According to r²SCAN, one additional C atom incorporated in an amorphous Ru72B28 matrix (in one cell, at the highest saddle of the easiest endless path, with nearby atoms Ru 1.92, Ru 1.96, Ru 2.01, Ru 2.03, Ru 2.05 Å away) (remark: a learned potential made the glass; no mode is imaginary here, as the unstable one also moves the host) has a vibrational frequency of C in the fixed host (lowest of three modes) of 314 cm⁻¹, a vibrational frequency of C in the fixed host (middle of three modes) of 585 cm⁻¹ and a vibrational frequency of C in the fixed host (highest of three modes) of 792 cm⁻¹.